First-principles data

| crystal | symmetry | case | functional | remark | net magnetic moment [μB per atom] | lab value |
|---|---|---|---|---|---|---|
| strontium zirconium ruthenium oxide (Sr2ZrRuO6) | I4/m | +2% biaxial strain parallel to (001), zero out-of-plane strain | DFT-LDA | - | 0.20 | - |
| Sr2TiMnO6 | P4/mmm | +4.5% shear strain between [110] and [001] | GGA-PBE | not the ground state | 0.30 | - |
| Mn-Pd compound MnPd | R-3m | - | RPBE | not the ground state | 2.16 | - |
| Co-Ni-Cu compound CoNi6Cu | P4/mmm | [001] axis strained uniaxially by -1.6% | optB88-vdW | - | 0.61 | - |
| lead titanium tantalum oxide (Pb2TiTaO6) | P4/mmm | - | PW91 | - | 0.03 | - |
| indium chromium bromide (InCrBr3) | P2_1/c | -1.5% (001) biaxial strain | r2SCAN+rVV10 | - | 0.80 | - |
| Fe-Co compound FeCo2 | P-3m1 | - | GGA-PBE | - | 1.97 | - |
| iron nickel boride (Fe3NiB2) | Cmcm | - | WC | - | 0.95 | - |
| strontium vanadium ruthenium oxide (Sr3VRu2O9) | P6_3/mmc | - | r²SCAN | - | 0.00 | - |
| H2CoSeO5 | C2/c | -2% (001) biaxial strain | GGA-PBE | - | 0.33 | - |
| D019 Fe3Ge | - | - | GGA-PBEsol | - | 1.55 | saturation moment per atom = 1.65 μB (ε (hexagonal)) |
| rutile CoF2 | - | - | r2SCAN+rVV10 | - | 0.00 | - |